trigonal Mg₂SiO₄ (magnesium orthosilicate) [No. 164]
functional: PBE0
calculated energy band gap: 7.34 eV
experiment: Mg2SiO4 (forsterite, Pnma): band gap = 8.7 eV (300 K, normal-incidence specular reflectance)

Zn2SiO4 [I-42d], +1.5% biaxial strain in the (001) plane, other dimensions held
functional: GGA-PBEsol
calculated energy band gap: 2.57 eV
experiment: unstrained Zn2SiO4 (willemite, R-3): band gap = 5.4 eV

cubic Li₂AgAl [No. 216]
functional: DFT-LDA
calculated energy band gap: 0.00 eV

hexagonal HfMoN₂ [No. 187], ε_[11̄00] = -3%, uniaxial
functional: GGA-PBEsol
calculated energy band gap: 0.00 eV

monoclinic WTiSi₂ [No. 6], ε_[100] = +0.8%, uniaxial
functional: GGA-PBEsol
calculated energy band gap: 0.00 eV

tetragonal TiO₂ (titanium dioxide) [No. 141], at the lattice parameters of HfO₂
functional: GW (G0W0 from PBE)
calculated energy band gap: 2.99 eV
experiment: unstrained TiO2 (rutile, P42/mnm): band gap = 3.02 eV (direct)

Nb (niobium), +2% (001) biaxial strain
functional: optB88-vdW
calculated energy band gap: 0.00 eV
experiment: unstrained Nb (Im-3m): band gap = 0 eV (a metal, no gap)

CoBr₂ (cobalt bromide), free-standing 2D crystal
functional: GGA-PBE
remark: not the ground state; doubtful
calculated energy band gap: 0.00 eV

monoclinic In₃GaN₄ [No. 6]
functional: HSE
calculated energy band gap: 0.88 eV

trigonal InAl₃N₄ [No. 156]
functional: GW (G0W0 from PBEsol)
calculated energy band gap: 2.41 eV

trigonal AlB₂P₃ [No. 164]
functional: HSEsol
calculated energy band gap: 0.00 eV

tetragonal PbSrHfSnO₆ [No. 123]
functional: mBJ
calculated energy band gap: 3.33 eV

trigonal InGaAlP₃ [No. 156], +1% (0001) biaxial strain
functional: GW (G0W0 from LDA)
calculated energy band gap: 1.76 eV

orthorhombic Sn₃SiO₈ [No. 65]
functional: revPBE
calculated energy band gap: 1.17 eV

MoAl2 [I41/amd]
functional: PW91
calculated energy band gap: 0.00 eV
experiment: MoAl2 (phase not stated): band gap = 0 eV (metallic, no gap)

delta2-molybdenum mononitride, shear strain of +4.5% between the [11̄00] and [112̄0] directions
functional: GGA-PBEsol
calculated energy band gap: 0.00 eV
experiment: unstrained MoN (hexagonal, ordered, P63mc): band gap = 0 eV (a metal, no gap)

Zr2GeSiO8 [I-4]
functional: HSE06@PBE
calculated energy band gap: 6.03 eV

orthorhombic MgCdZnO₃ [No. 44], ε_[100] = -1.5%, uniaxial
functional: PBE0@PBE
calculated energy band gap: 2.93 eV

Ge3SO6 [Cmcm], at 2 GPa
functional: rSCAN
calculated energy band gap: 3.03 eV

HfZr2TiO8 [P2], +1.5% shear strain between [010] and [001]
functional: GGA-PBE
calculated energy band gap: 3.00 eV

rhombohedral InGaAl₂O₆ [No. 146], ε_[0001] = -1%, uniaxial
functional: HSE06@PBE
calculated energy band gap: 5.01 eV

ZrSnS₄, free-standing 2D crystal, at the lattice parameters of ZrSnSe₄
functional: HSE
calculated energy band gap: 1.26 eV

trigonal BAlAs₂ [No. 156]
functional: GGA-PBEsol
remark: doubtful: the gap is so narrow that the bands may be crossed or inverted
calculated energy band gap: 0.14 eV

tetragonal B₁₂PbSi [No. 123]
functional: DFT-LDA
calculated energy band gap: 0.38 eV